{"compound": "Cd4OTe3", "space_group": "I-42m", "method": "hybrid DFT (HSE06)", "calculated minimum direct band gap [eV]": 0.75, "calculated band gap including spin-orbit coupling [eV]": 0.60}
{"compound": "BaMg2P2", "space_group": "Pnma", "method": "hybrid DFT (HSE06)", "calculated minimum direct band gap [eV]": 1.88, "ρ_calc [g/cm³]": 3.40}
{"compound": "In4(P2O7)3", "space_group": "C2", "method": "hybrid DFT (HSE06)", "calculated minimum direct band gap [eV]": 5.50}
{"compound": "KCu9MgMnSb4S13", "space_group": "C2", "method": "hybrid DFT (HSE06)", "calculated minimum direct band gap [eV]": 2.15, "ρ_calc [g/cm³]": 4.34}
{"compound": "InVTe2O8", "space_group": "P2_1/c", "method": "hybrid DFT (HSE06)", "calculated minimum direct band gap [eV]": 4.11}
{"compound": "K4CaSi2Se2S4", "space_group": "C2", "method": "hybrid DFT (HSE06)", "calculated minimum direct band gap [eV]": 4.18, "calculated band gap including spin-orbit coupling [eV]": 4.08, "ρ_calc [g/cm³]": 2.54, "energy above the lowest-energy combination of other phases [meV atom⁻¹]": 15}
{"compound": "manganese(IV) selenite (Mn(SeO3)2)", "space_group": "P2_1/c", "method": "hybrid DFT (HSE06)", "calculated minimum direct band gap [eV]": 3.49, "ρ_calc [g/cm³]": 4.04, "energy above the lowest-energy combination of other phases [meV atom⁻¹]": -45}
{"compound": "NaGeN", "space_group": "P63mc", "method": "hybrid DFT (HSE06)", "calculated minimum direct band gap [eV]": 3.03}
{"compound": "Na2Li2Sr2CaSi2N6", "space_group": "Cm", "method": "HSEsol", "calculated minimum direct band gap [eV]": 3.49, "calculated band gap including spin-orbit coupling [eV]": 3.19, "ρ_calc [g/cm³]": 3.48, "energy above the lowest-energy combination of other phases [meV atom⁻¹]": 53}
{"compound": "Li2TiBr2Cl4", "space_group": "P4_2/mnm", "method": "hybrid DFT (HSE06)", "calculated minimum direct band gap [eV]": 2.73, "calculated band gap including spin-orbit coupling [eV]": 2.71}
{"compound": "Rb8K6Si4Te3F24", "space_group": "R-3m", "method": "DFT (r2SCAN)", "calculated minimum direct band gap [eV]": 2.77}
{"compound": "sodium tetrasilicate (Na2Si4O9)", "space_group": "P-42_1m", "method": "hybrid DFT (HSE06)", "calculated minimum direct band gap [eV]": 6.31}
{"compound": "yttrium pyrosilicate (Y2Si2O7)", "space_group": "P4_12_12", "measured": "Y2Si2O7 (phase not stated): density = 4.06 g/cm³", "method": "hybrid DFT (HSE06)", "calculated minimum direct band gap [eV]": 7.09, "ρ_calc [g/cm³]": 4.30, "energy above the lowest-energy combination of other phases [meV atom⁻¹]": 17}
{"compound": "BiAuCl4", "space_group": "P4122", "method": "hybrid DFT (HSE06)", "calculated minimum direct band gap [eV]": 3.62, "calculated band gap including spin-orbit coupling [eV]": 2.59}
{"compound": "Tl2SbF7", "space_group": "P-1", "method": "hybrid DFT (HSE06)", "calculated minimum direct band gap [eV]": 4.58}
{"compound": "Cu2TiO3", "space_group": "P6_3/mmc", "system": "spin polarisation off", "method": "hybrid DFT (HSE06)", "calculated minimum direct band gap [eV]": 3.77, "ρ_calc [g/cm³]": 2.40}